Calculated properties

1. RbK2NaBr4 [No. 10]: rSCAN volume 35 Å³/atom
2. Au2HgSiS3Te [No. 8], under biaxial strain of +1.5% in the (001) plane: B3PW91 volume 28 Å³/atom
3. V6MoRh [No. 65]: r2SCAN+SOC volume 13 Å³/atom
4. TaPdGe [No. 187]: r2SCAN volume 16 Å³/atom